Q: What does PBE give for Sb3O7F [Cmmm]?
A: The lattice constant a is 6.507 Å, the lattice constant b is 10.98 Å, the lattice constant c is 3.832 Å, the density is 6.018 g/cm³, the mean distance to the nearest neighbour is 1.984 Å and the mean distance from Sb to its 6 nearest neighbours is 2.029 Å.